DFT results

Compound	Case	Method	Remark	Result
CH3CH(CH3)OH adsorbed on CH2CHCHCH2-precovered Ru(0001) with 2.0 CH2CHCHCH2 per nm²	lateral cell area: 1.02 nm²	rev-vdW-DF2	this method missed its lab check on clean surfaces	surface binding energy of the adsorbate, Eb (negative if bound) -0.72 eV; ΔE_ads relative to the clean surface (positive = weaker adsorption) 0.20 eV
adsorbed cyclo-CH2CH2CH2CH2CH2CH2CH2CH2 on the (111) surface of platinum	-	optB88-vdW//rev-vdW-DF2	the same calculation in rev-vdW-DF2 missed its lab check	surface binding energy of the adsorbate, Eb (negative if bound) -0.98 eV; E_f (vs. CH4(g), H2(g)) 4.48 eV
SiH2Cl2 adsorbed on bare InAs(110)	coverage 0.64 per nm², intact	r2SCAN+rVV10	this method missed its lab check; at best metastable, as a reacted form is lower in r2SCAN+rVV10	adsorption energy, negative when adsorption is favourable -0.54 eV
CH3C(CH2)OH(ads) on W(110)	-	rev-vdW-DF2	this method missed its lab check	surface binding energy of the adsorbate, Eb (negative if bound) -2.04 eV; E_f [CH4(g)/H2O(g)/H2(g) reference] 1.31 eV
Ti(CH3CH(CH3)O)4 adsorbed on Si-terminated C54-TiSi2(111) precovered with 7.7 Cl per nm²	1.82 nm² cell	rev-vdW-DF2	this method missed its lab check on clean surfaces; the surface itself rearranges; an adsorbed state may be short-lived; may include a further rebuilding of the surface	surface binding energy of the adsorbate, Eb (negative if bound) -0.78 eV
SiH3N(CH3)2 adsorbed on Ru/Si-terminated CsCl-type RuSi(110) precovered with 3.1 PF3 per nm²	lateral cell area: 0.97 nm²	optB88-vdW//rev-vdW-DF2	the same calculation in rev-vdW-DF2 missed its lab check on clean surfaces	surface binding energy of the adsorbate, Eb (negative if bound) -1.48 eV
C2H6 adsorbed on hydroxylated wurtzite ZnO(0001), with 5.6 bridging OH per nm²	coverage 0.92 per nm², intact	r2SCAN+rVV10	not checked against measurements; the slab has an unscreened polarization field	adsorption energy, negative when adsorption is favourable -0.35 eV
atomic F adsorbed on Si-terminated NbSi2(10-12) precovered with 13.7 Si per nm²	1.53 nm² cell	RPBE//rev-vdW-DF2	the same calculation in rev-vdW-DF2 missed its lab check on clean surfaces; the surface itself rearranges; the layer has a lower arrangement that the search missed	surface binding energy of the adsorbate, Eb (negative if bound) -5.09 eV; ΔE_ads relative to the clean surface (positive = weaker adsorption) -0.45 eV
TiF4 adsorbed on Al-terminated γ-TiAl(110) precovered with 17.5 Al per nm²	1.37 nm² cell	optB88-vdW//rev-vdW-DF2	the same calculation in rev-vdW-DF2 missed its lab check on clean surfaces	surface binding energy of the adsorbate, Eb (negative if bound) -1.75 eV; ΔE_ads relative to the clean surface (positive = weaker adsorption) 0.90 eV
SiH2Cl2 adsorbed on Si-terminated PtSi(011) (axes b < a < c) precovered with 17.7 Pt per nm²	1.58 nm² cell	optB88-vdW//rev-vdW-DF2	the same calculation in rev-vdW-DF2 missed its lab check on clean surfaces; an adsorbed state may be short-lived; it may split as it lands	surface binding energy of the adsorbate, Eb (negative if bound) -0.72 eV
Ru(tmm)(CO)3 adsorbed on Al-terminated RuAl(100) precovered with 3.1 CH3CH(CH2)CH3 per nm²	1.61 nm² cell, tmm: trimethylenemethane	r2SCAN+rVV10//rev-vdW-DF2	the same calculation in rev-vdW-DF2 missed its lab check on clean surfaces	surface binding energy of the adsorbate, Eb (negative if bound) -1.08 eV; ΔE_ads relative to the clean surface (positive = weaker adsorption) 0.45 eV
AlF2I adspecies on the Al termination of NiAl(100)	-	RPBE//rev-vdW-DF2	the same calculation in rev-vdW-DF2 missed its lab check	surface binding energy of the adsorbate, Eb (negative if bound) -2.12 eV; formation energy ΔEf with respect to solid aluminum and gaseous HF, HI and H2 -5.36 eV
Ir(EtCp)(chd) adsorbed on Ir(211) precovered with 7.7 NH per nm²	1.82 nm² cell, chd: 1,3-cyclohexadiene	RPBE//rev-vdW-DF2	the same calculation in rev-vdW-DF2 missed its lab check on clean surfaces; an adsorbate's ring lies on the surface, and has nearly left its metal	surface binding energy of the adsorbate, Eb (negative if bound) 2.04 eV
Ru(EtCp)2 adsorbed on bare β-Si3N4(0001)	adsorbed without dissociation, 0.67/nm²	r2SCAN+rVV10	not checked against measurements; partly dissociated, with a bond stretched by over 18%; the surface is metastable, as it has a lower form	adsorption energy, negative when adsorption is favourable -3.57 eV
WOCl4_ad on the Si termination of tetragonal WSi2(112) already bearing W adatoms at an areal density of 18.5 nm⁻²	lateral cell area: 1.24 nm²	r2SCAN+rVV10//rev-vdW-DF2	the same calculation in rev-vdW-DF2 missed its lab check on clean surfaces; an adsorbed state may be short-lived; it may split as it lands; the layer is metastable	surface binding energy of the adsorbate, Eb (negative if bound) -8.15 eV
acetic acid adsorbed on 4H-SiC(000-1), with one H on each top C atom	adsorbed without dissociation, 1.02/nm²	HSE06-D3//r2SCAN+rVV10	not checked against measurements	adsorption energy, negative when adsorption is favourable -0.32 eV